compound; symmetry; system; functional; remark; result
Al adatom on Mo(211); -; -; r2SCAN+rVV10; the slab's magnetism may be an artefact; "d_min(adatom–Mo) at the lowest-energy adsorption site 2.59 angstrom; vertical distance above the outermost atom of the clean surface, at the minimum-energy site 1.23 angstrom; Bader charge in the ground-state adsorption site 0.45 e; absolute value of the Hirshfeld-projected spin moment on the adatom, most stable site 0.01 Bohr magnetons"
beta-silicon nitride; -; C atom occupying a Si lattice site paired with a Ti atom occupying a Si lattice site, total magnetization (μB): 1 for q = -1, 0 for q = -2, metastable minimum for q = -2; DD-r2SCAN; "it has rearranged away from the named sites; a lower electronic state was found; one vibration describes it poorly; such values missed their lab check"; "Huang–Rhys factor in charge state -1, starting from the geometry of charge state -2 54; energy of the effective phonon mode at charge -1, 1D configuration coordinate for the -1/-2 transition 36 meV; Huang–Rhys factor in charge state -2, starting from the geometry of charge state -1 41; energy of the effective phonon mode at charge -2, 1D configuration coordinate for the -1/-2 transition 38 meV; 0 K emission peak width (FWHM) for capture of a VBM hole by the -2 charge state 0.57 eV"
reconstructed m-HfO2(001) (initially bare) with 0.9 per nm² of O→2 F substitutions; -; recoil ejection of F from the surface, outermost F atom with 2 F-Hf bonds to the surface, recoil along the outward surface normal, 1.06 nm² cell, 0 K; r2SCAN molecular dynamics; "not checked against measurements; the fragment may still share charge with the slab where its flight was stopped"; "threshold recoil energy E_th 8.36 eV; recoil threshold in units of the frozen-atom removal energy 1.13"
V_O containing one H in amorphous In_3Hf_1Zn_2O_x; -; -; HSE06; "a learned potential made the glass; not checked against measurements"; "σ over sites of the H insertion energy per atom, from H2 gas into the vacancy, empty charge state 0, filled charge state +1, E_F = CBM 0.55 eV; σ over sites of the H insertion energy per atom, from H2 gas into the vacancy, empty charge state +2, filled charge state +1, E_F = CBM 0.36 eV"
Hf0.5Zr0.5O2 with the monoclinic P21/c structure and dual cation substitution by La (3.12%) and P (3.12%); -; σ = 0, single SQS configuration, Hf15Zr15LaPO64; r2SCAN+rVV10; not checked against measurements; energy relative to the polar orthorhombic Pca2_1 phase -14.5 meV per formula unit
hydroxylated wurtzite ZnO(0001), with 5.6 bridging OH per nm²; -; "surface Zn atom (bonded to 4 O; 1.3 Å below the adsorbate-free surface's top heavy atom; one of 3 alike) beside intact adsorbed Mo(CO)6, coverage 0.92 per nm²"; r2SCAN on r2SCAN+rVV10 geometries; "the slab has an unscreened polarization field; a bond of the surface opens"; "Q_Bader of Zn (ground state) 1.30 e; Bader charge of Zn with the core hole (hole charge included) 1.89 e; spread of the Zn 2p3/2 initial-state shifts across like atoms (highest minus lowest) 0.07 eV"
Mg-doped BAs (F-43m, 3.12% of B sites substituted, 1.1×10²¹ cm⁻³); -; periodically repeated neutral dopants, lattice constants fixed at the undoped r2SCAN values, no SOC; TASK on r2SCAN geometries; not checked against measurements; "doping-induced shift of the lowest level of the split conduction band edge 0.072 eV; fraction of conduction-band-edge spectral weight in the lowest of the split levels 84 %; energy shift on doping of the second-lowest component of the split conduction band minimum 0.137 eV; spectral weight carried by the second-lowest level arising from the conduction-band-edge splitting 10 %"
Hf(N(CH3)2)4(NH2)* → Hf(N(CH3)2)4* + NH2* over Hf/N-terminated HfN(100); -; -; harmonic transition-state theory on optB88-vdW//rev-vdW-DF2; the same calculation in rev-vdW-DF2 missed its lab check on barriers; "decadic logarithm of the forward rate coefficient in s⁻¹ at 200 °C 2.6; decadic logarithm of the forward rate coefficient in s⁻¹ at 300 °C 4.5; decadic logarithm of the forward rate coefficient in s⁻¹ at 400 °C 5.8; log₁₀(k_−1/s⁻¹), reverse step, per site with θ = 1 for each reacting adsorbate, T = 300 °C 9.1"
S-decorated O vacancy near the interface of amorphous HfO2 on amorphous InGaZnO4; -; 0.8 angstroms inside the InGaZnO4 (amorphous) from interface 1; HISS; "one site in one model; shallow levels aren't counted; the passivant doesn't stay bonded at the defect; includes a wider rearrangement of the stack; a more oxidized form may be more stable"; most stable defect charge state with the Fermi energy at the amorphous InGaZnO4 valence-band edge 6 e
a-InGaZnO (In:Ga:Zn = 5:1:3); -; "O atom (bonded to 2 In and 1 Ga; to 3 In and 1 Ga without the defect; 2.78 Å from the defect) at an O vacancy with one H 2.5 Å away (charge -1; as H on metal; the missing O was bonded to 3 In and 1 Zn; the metals nearest to the vacant site are In at 1.6 Å, In at 1.8 Å, Zn at 2.7 Å, In at 2.7 Å and In at 3.3 Å)"; HSE06 on r2SCAN geometries; "such values missed their lab check; a learned potential made the glass; metals trap two of the electrons, and in HSE06 such forms are almost never as stable as charge +1"; oxygen-17 quadrupolar coupling C_Q 5.19 MHz
cubic scandium oxide; -; Ca atom occupying a Sc lattice site paired with the Sc vacancy, at the lowest point of the migration energy curve; PBEsol; "the pair may not be bound; a rival form or path lies close; not checked against measurements"; "lowest diagonal component of the elastic dipole tensor in its principal axes, for charge state -4 and a Fermi level at the valence band edge (positive if it swells the crystal) 17.3 eV; intermediate principal component of the defect elastic dipole in charge state -4, Fermi energy at the valence-band maximum, positive for a defect that expands the host 19.8 eV; highest principal component of the elastic dipole tensor, P_max (charge state -4, Fermi level at the valence band maximum, positive for expansion of the host) 27.6 eV"
[Sr(C2O4)(OH)(H2O)5]− in water; -; "distorted dodecahedral, singlet, ligand bound by 2 carboxyl O; ligand, in any protonation state: oxalate"; ωB97M-V/SMD//B3LYP-D4 with no outer waters; -; "smallest Wiberg index between strontium and a coordinated carboxyl oxygen 0.05; max WBI(Sr–O_carboxyl) 0.06; Wiberg index W_Sr–OH 0.07; min. Sr–O(aqua) Wiberg bond order (WBO) 0.03; max. WBI(Sr–OH2) 0.05"
bare Co(0001); -; ordered monolayer of the carboxylic acid C12H22O2 (R-COOH → RCOO* + ½ H2, R = undec-10-enyl), 3.81 molecules per nm², 1 per cell; optB88-vdW on rev-vdW-DF2 geometries; not checked against measurements; energy of reaction per attached molecule starting from the unfunctionalised substrate and the gas (negative if downhill) -2.31 eV
saddle point for N migration into the Si/Ti-terminated (0001) surface of Ti5Si3; -; θ_N = 4.2 nm⁻² (2 atoms/cell), least-bound adatom between its lowest on-surface minimum and its lowest subsurface minimum at depth ≤ 2.15 Å, rest of the adlayer still adsorbed; rev-vdW-DF2; a whole plane shifted sideways, so it may depend on the slab's size; "height h of N above the top atoms of the bare surface -1.63 angstrom; r(N–nearest Si) 1.78 angstrom; r(N–nearest Ti) 1.85 angstrom; distance from N to its nearest N neighbor in the adlayer 3.18 angstrom; net charge on nitrogen (Bader partitioning) -1.86 e"
unsaturated bond on a Si atom bonded to three O atoms, close to the interface of SiO2 on Si0.75Ge0.25(110) strained to match Si; -; 4.3 Å into the amorphous SiO2 from interface 2, total charge 0, reaction: Si• + HCl → Si-Cl + H; RPBE; "one path at one site in one model; an end point may not be fully relaxed; not checked against measurements"; reaction energy, ΔE -0.75 eV
RuCp2 adsorbed on Pt(111), with a quarter layer of O in fcc hollows (2×2); -; coverage 0.94 per nm², intact; r2SCAN+rVV10; "the program warned about an electronic state; partly dissociated, with a bond stretched by over 18%; a bond of the surface opens"; largest C-H bond length change upon adsorption 0.018 angstrom
HfSiO4; I41/amd; Y on Hf's site, charge 0, spin 1/2, about C1 symmetry, nucleus: Y with 8 O at 2.21 to 2.39 Å, part of the defect, 4.8 Å from the atom with the most spin; PBEsol on HSE06 geometries; "the defect's images may have set the spin's place; the isotropic part lacks core polarization"; "isotropic part of the ⁸⁹Y hyperfine tensor -1.27 MHz; ⁸⁹Y dipolar hyperfine coupling constant T (A∥ = A_iso + 2T) -1.01 MHz"
monolayer hexagonal BN (h-BN), freestanding; -; recoil ejection of N from the surface, N on top of the slab, bound to the surface by 3 N-B bonds, kicked 25° off the outward normal along a random unobstructed azimuth, 4.06 nm² lateral cell, 0 K; r2SCAN; not checked against measurements; energy to remove a neutral N atom to infinity without relaxation 13.19 eV
(2×2)-O_fcc/Ir(111) at θ_O = 0.25; -; "F atom (bonded to Ta, and to Ir of the surface; one of 2 alike) of intact adsorbed TaF5, θ = 0.98 nm⁻²"; PBEsol ΔSCF on r2SCAN+rVV10 geometries; "its lab check passed, but had no case like this; a bond of the surface opens"; BE(F 1s) relative to the Fermi edge with single-line experimental calibration 683.69 eV
decomposition of CH2N* to HCN* + H* on Ru/Si-terminated RuSi(110) in the CsCl structure type, preloaded with 14.4 Si/nm²; -; supercell area of 0.97 nm²; r2SCAN+rVV10//rev-vdW-DF2; the same calculation in rev-vdW-DF2 missed its lab check on clean surfaces' barriers; "energy barrier for the surface reaction from the adsorbed initial state 2.17 eV; ΔΔE_TS (covered − clean, each vs. gas phase) 0.04 eV"
initially unpassivated rhodium (111) surface with bromine adsorbed to an areal density of 5.4 atoms/nm²; -; 0.75 nm² supercell; rev-vdW-DF2//r2SCAN+rVV10; "r2SCAN+rVV10 missed its lab check on level shifts; r2SCAN+rVV10's magnetism here may be an artefact"; "φ 4.84 eV; change in surface work function compared with the surface before modification -0.60 eV"
Cl/GaAs(110) at a coverage of 5.9 atoms/nm² on the initially bare surface; -; recoil ejection of GaCl from the surface, outward normal recoil of the whole GaCl group, 2 Ga-As and 1 Ga-Cl bonds to the surface, Ga 1.95 Å below the highest atom, 1.35 nm² cell at 0 K; r2SCAN; -; "mean gallium-arsenic bond length to the surface before the kick 2.51 angstrom; gallium–chlorine bond length to the surface before the kick 2.37 angstrom; d(Ga-Cl) within the group, prior to the kick 2.15 angstrom; total Bader charge of the group before recoil 0.52 e; pre-kick Bader charge of the kicked Ga 1.08 e; average net atomic charge (Bader) per As atom bonded to it before the recoil is applied -0.25 e"
reaction MoCl4(g) + 6 Si2Cl6(g) → MoSi2(s) + 10 SiCl4(g); -; -; RPBE//rev-vdW-DF2; this method missed its lab check, putting depositions too far uphill; "electronic energy change of the reaction, ΔE -4.14 eV; free energy change of the reaction at 200 °C, 1 bar of each gas -5.47 eV; free energy change of the reaction at 300 °C, 1 bar of each gas -5.70 eV; free energy change of the reaction at 400 °C, 1 bar of each gas -5.92 eV"
TiB2; P6/mmm; Mn migration by the vacancy mechanism, on Ti's site, paired with a vacancy of Ti, rich limits set by the pure elements or spontaneous vacancies, ignoring other compounds; PBEsol on r2SCAN geometries; "the same calculation in r2SCAN missed its lab check; may not be converged with the cell's size; diffusion in real samples may be far faster"; "activation energy of diffusion with equilibrium vacancies, Ti-rich 10.94 eV; activation energy of diffusion with equilibrium vacancies, B-rich 7.55 eV"
ligand redistribution InH2Cl(g) + BH3(g) → InH3(g) + BH2Cl(g); -; -; ωB97X-D3(BJ); -; "length of the new indium–hydrogen bond in the first reaction product 1.72 angstrom; Mayer bond order of the new In-H bond in the first product 0.96; q_In (Hirshfeld, product 1) 0.45 e"
bare cubic TaN(100), distorted; -; "surface Ta atom (bonded to 5 N, and to N of the adsorbate; 0.6 Å below the adsorbate-free surface's top heavy atom) beside intact adsorbed NH3, coverage 0.65 per nm²"; r2SCAN ΔSCF on r2SCAN+rVV10 geometries; "its lab check passed, but had no case like this; the thin slab distorts; the surface is metastable, as it has a lower form; the slab is probably too thin, so it may be 0.4 eV off"; "binding energy offset of the tantalum 4f7/2 photoemission peak from the substrate's own peak -0.13 eV; initial-state component of the Ta 4f7/2 binding energy shift with respect to the substrate line -0.26 eV; final-state contribution to the Ta 4f7/2 core-level shift relative to the substrate peak 0.13 eV"
the first transition state in the aqueous cleavage of the Si-Si bond of Si(OH)2-Si on an edge of a ten-atom cage cut from silicon and capped with H, as on a (100) face (a cluster model of silicon) by acid hydrolysis with H3O⁺; -; "3 further explicit waters, etchant at 1 mol/L, direct path with no adduct; at this point: Si-O forms, Si-Si breaks and H transfer"; B3LYP-D4/C-PCM; -; "internuclear distance of the scissile Si–Si bond to the leaving group 3.121 angstrom; imaginary-mode frequency ν_i (magnitude) 62 cm⁻¹; bond-forming Si–O distance 1.719 angstrom; angle between the forming bond and the leaving-group bond 175 deg"
the aqueous equilibrium [TaO(OH)4(H2O)]⁻ + C2H6O2 ⇌ [Ta(C2H4O2)(OH)4]⁻ + 2 H2O; -; ligand, in any protonation state: ethylene glycol; PBE0-D3(BJ)/SMD//B3LYP-D4 with 12 explicit outer waters; not checked against measurements, and ωB97M-V/SMD's mean absolute error on binding constants is 2.5 log units; log K at 25 °C 5.8
amorphous In-Ga-Zn oxide (In:Ga:Zn = 2:1:3); -; "O atom (bonded to 2 In and 2 Zn; to 1 In and 3 Zn without the defect; 3.74 Å from the defect) at an O vacancy (charge +2; the missing O was bonded to 1 Ga and 3 Zn; nearest metals Zn at 2.3 Å, Zn at 2.4 Å, Zn at 2.6 Å, Ga at 3.0 Å and Zn at 3.4 Å)"; HSE06 on r2SCAN geometries; "such values missed their lab check; a learned potential made the glass"; oxygen-17 quadrupolar coupling C_Q 2.38 MHz
the reaction CH3CNCH3* → CH3NCCH2* + H* on Al/Cu-terminated η2-CuAl(001) (axes b < c < a); -; -; RPBE//rev-vdW-DF2; -; energy barrier for the surface reaction from the adsorbed initial state 1.30 eV
phosphosilicate glass with one P to eight Si (modelled as Si32P4O74); -; one Kr atom, at one cell's bottleneck, in a ring of 9 Si, 1 P and 10 O atoms, centred 1.37 Å from the nearest atom of the undisturbed glass, closest contact Kr to O 2.73 Å; PBE0-D3(BJ) on r2SCAN+rVV10 geometries; "not checked against measurements; the glass is a bond-switching model"; "energy barrier for permeation from the gas phase to the highest saddle point on the most favourable path through the glass 1.58 eV; percolation barrier for diffusion through the glass, measured from the deepest site 1.88 eV"
a single Os adatom on Pd(100); -; -; r2SCAN+rVV10; "this method missed its lab check on barriers; the adatom is metastable, as it's lower once it enters or rearranges the surface; the slab's magnetism may be an artefact"; "lowest hopping diffusion barrier 1.370 eV; E_a for exchange with a surface atom 0.418 eV"